Compound; Symmetry; Theory; K_0 [GPa]
Ca3SiO5; I4/mcm, #140; rigid-ion Morse (force field); 97